First-principles data

When gaseous CH (name: methylidyne) is calculated with binary-encounter-Bethe (BEB) theory on Hartree-Fock orbitals with an ωB97M-V threshold (remark: not checked against measurements), the total electron ionization cross section at 12 eV is 0.0819 Å², the total electron ionization cross section at 15 eV is 0.462 Å², the total electron ionization cross section at 20 eV is 1.03 Å², the total electron ionization cross section at 30 eV is 1.81 Å², the total electron ionization cross section at 50 eV is 2.43 Å² and the total electron ionization cross section at 70 eV is 2.53 Å².
We ran binary-encounter-Bethe (BEB) theory on Hartree-Fock orbitals with an ωB97M-V threshold on gaseous AlCl2(OEt) (name: dichloro(ethoxo)aluminium) (remark: not checked against measurements) and found that its total electron ionization cross section at 12 eV is 0.209 Å², its total electron ionization cross section at 15 eV is 1.45 Å², its total electron ionization cross section at 20 eV is 4.93 Å², its total electron ionization cross section at 30 eV is 9.93 Å², its total electron ionization cross section at 50 eV is 14.2 Å² and its total electron ionization cross section at 70 eV is 15.1 Å².
We ran binary-encounter-Bethe (BEB) theory on Hartree-Fock orbitals with an ωB97M-V threshold on gaseous CH2CHO (name: vinoxy radical) (remark: not checked against measurements) and found that its total electron ionization cross section at 12 eV is 0.114 Å², its total electron ionization cross section at 15 eV is 0.502 Å², its total electron ionization cross section at 20 eV is 1.45 Å², its total electron ionization cross section at 30 eV is 3.28 Å², its total electron ionization cross section at 50 eV is 5.04 Å² and its total electron ionization cross section at 70 eV is 5.58 Å².
When gaseous WSCl4 (name: tetrachlorosulfidotungsten) is calculated with binary-encounter-Bethe (BEB) theory on Hartree-Fock orbitals with an ωB97M-V threshold (remark: not checked against measurements; Hartree-Fock's electronic state may differ from DFT's), the total electron ionization cross section at 12 eV is 0.314 Å², the total electron ionization cross section at 15 eV is 2.12 Å², the total electron ionization cross section at 20 eV is 6.89 Å², the total electron ionization cross section at 30 eV is 13.1 Å², the total electron ionization cross section at 50 eV is 18.1 Å² and the total electron ionization cross section at 70 eV is 19.0 Å².
When gaseous IrFCl2 (name: dichlorofluoroiridium) is calculated with binary-encounter-Bethe (BEB) theory on Hartree-Fock orbitals with an ωB97M-V threshold (remark: not checked against measurements; Hartree-Fock's electronic state may differ from DFT's), the total electron ionization cross section at 12 eV is 0.0925 Å², the total electron ionization cross section at 15 eV is 0.892 Å², the total electron ionization cross section at 20 eV is 3.21 Å², the total electron ionization cross section at 30 eV is 6.84 Å², the total electron ionization cross section at 50 eV is 10.1 Å² and the total electron ionization cross section at 70 eV is 11.0 Å².
We ran binary-encounter-Bethe (BEB) theory on Hartree-Fock orbitals with an ωB97M-V threshold on gaseous FeOBr2 (name: dibromooxoiron) (remark: not checked against measurements; its ionization threshold is unsure; Hartree-Fock's electronic state may differ from DFT's) and found that its total electron ionization cross section at 12 eV is 0.220 Å², its total electron ionization cross section at 15 eV is 1.80 Å², its total electron ionization cross section at 20 eV is 4.53 Å², its total electron ionization cross section at 30 eV is 7.95 Å², its total electron ionization cross section at 50 eV is 10.7 Å² and its total electron ionization cross section at 70 eV is 11.2 Å².
When gaseous P(CF3) (name: (trifluoromethyl)phosphorus) is calculated with binary-encounter-Bethe (BEB) theory on Hartree-Fock orbitals with an ωB97M-V threshold (remark: not checked against measurements), the total electron ionization cross section at 12 eV is 0.249 Å², the total electron ionization cross section at 15 eV is 0.824 Å², the total electron ionization cross section at 20 eV is 1.80 Å², the total electron ionization cross section at 30 eV is 3.93 Å², the total electron ionization cross section at 50 eV is 6.15 Å² and the total electron ionization cross section at 70 eV is 6.96 Å².
We ran binary-encounter-Bethe (BEB) theory on Hartree-Fock orbitals with an ωB97M-V threshold on gaseous ZrH4 (name: zirconium tetrahydride) (remark: not checked against measurements; Hartree-Fock's electronic state may differ from DFT's) and found that its total electron ionization cross section at 12 eV is 0.411 Å², its total electron ionization cross section at 15 eV is 1.91 Å², its total electron ionization cross section at 20 eV is 3.92 Å², its total electron ionization cross section at 30 eV is 5.99 Å², its total electron ionization cross section at 50 eV is 7.04 Å² and its total electron ionization cross section at 70 eV is 7.03 Å².
We ran binary-encounter-Bethe (BEB) theory on Hartree-Fock orbitals with an ωB97M-V threshold on gaseous AlH2(OMe) (name: dihydrido(methoxo)aluminium) (remark: not checked against measurements) and found that its total electron ionization cross section at 12 eV is 0.207 Å², its total electron ionization cross section at 15 eV is 1.06 Å², its total electron ionization cross section at 20 eV is 2.86 Å², its total electron ionization cross section at 30 eV is 5.48 Å², its total electron ionization cross section at 50 eV is 7.52 Å² and its total electron ionization cross section at 70 eV is 7.93 Å².
When gaseous AlF2I (name: difluoroiodoaluminium) is calculated with binary-encounter-Bethe (BEB) theory on Hartree-Fock orbitals with an ωB97M-V threshold (remark: not checked against measurements), the total electron ionization cross section at 12 eV is 0.407 Å², the total electron ionization cross section at 15 eV is 1.56 Å², the total electron ionization cross section at 20 eV is 3.35 Å², the total electron ionization cross section at 30 eV is 6.06 Å², the total electron ionization cross section at 50 eV is 8.14 Å² and the total electron ionization cross section at 70 eV is 8.57 Å².
We ran binary-encounter-Bethe (BEB) theory on Hartree-Fock orbitals with an ωB97M-V threshold on gaseous Si(O)HBr (name: bromohydridooxosilicon) (remark: not checked against measurements) and found that its total electron ionization cross section at 12 eV is 0.201 Å², its total electron ionization cross section at 15 eV is 1.10 Å², its total electron ionization cross section at 20 eV is 3.06 Å², its total electron ionization cross section at 30 eV is 5.74 Å², its total electron ionization cross section at 50 eV is 7.89 Å² and its total electron ionization cross section at 70 eV is 8.32 Å².
We ran binary-encounter-Bethe (BEB) theory on Hartree-Fock orbitals with an ωB97M-V threshold on gaseous GaCl3(NH3) (name: amminetrichlorogallium) (remark: not checked against measurements) and found that its total electron ionization cross section at 12 eV is 0.110 Å², its total electron ionization cross section at 15 eV is 1.87 Å², its total electron ionization cross section at 20 eV is 5.29 Å², its total electron ionization cross section at 30 eV is 9.91 Å², its total electron ionization cross section at 50 eV is 13.7 Å² and its total electron ionization cross section at 70 eV is 14.5 Å².
When gaseous PtCl2 (name: platinum dichloride) is calculated with binary-encounter-Bethe (BEB) theory on Hartree-Fock orbitals with an ωB97M-V threshold (remark: not checked against measurements; Hartree-Fock's electronic state may differ from DFT's), the total electron ionization cross section at 12 eV is 0.0726 Å², the total electron ionization cross section at 15 eV is 1.05 Å², the total electron ionization cross section at 20 eV is 3.59 Å², the total electron ionization cross section at 30 eV is 7.10 Å², the total electron ionization cross section at 50 eV is 10.0 Å² and the total electron ionization cross section at 70 eV is 10.6 Å².
We ran binary-encounter-Bethe (BEB) theory on Hartree-Fock orbitals with an ωB97M-V threshold on gaseous Si(CF3)F (name: fluoro(trifluoromethyl)silicon) (remark: not checked against measurements) and found that its total electron ionization cross section at 12 eV is 0.229 Å², its total electron ionization cross section at 15 eV is 0.609 Å², its total electron ionization cross section at 20 eV is 1.41 Å², its total electron ionization cross section at 30 eV is 3.69 Å², its total electron ionization cross section at 50 eV is 6.25 Å² and its total electron ionization cross section at 70 eV is 7.31 Å².
When gaseous n-C3F7I (name: heptafluoro-1-iodopropane) is calculated with binary-encounter-Bethe (BEB) theory on Hartree-Fock orbitals with an ωB97M-V threshold (remark: not checked against measurements), the total electron ionization cross section at 12 eV is 0.603 Å², the total electron ionization cross section at 15 eV is 1.67 Å², the total electron ionization cross section at 20 eV is 3.34 Å², the total electron ionization cross section at 30 eV is 7.37 Å², the total electron ionization cross section at 50 eV is 12.0 Å² and the total electron ionization cross section at 70 eV is 13.8 Å².
We ran binary-encounter-Bethe (BEB) theory on Hartree-Fock orbitals with an ωB97M-V threshold on gaseous NiCl2(thf) (name: dichloro(tetrahydrofuran)nickel) (remark: not checked against measurements; Hartree-Fock's electronic state may differ from DFT's) and found that its total electron ionization cross section at 12 eV is 0.280 Å², its total electron ionization cross section at 15 eV is 2.18 Å², its total electron ionization cross section at 20 eV is 6.14 Å², its total electron ionization cross section at 30 eV is 12.2 Å², its total electron ionization cross section at 50 eV is 17.7 Å² and its total electron ionization cross section at 70 eV is 19.2 Å².